We ran GGA-PBEsol on the (001) orthorhombic RbSrCl3 surface [Pnma] (15.2 Å thick film) and found that its surface energy γ is 0.3 J m-2.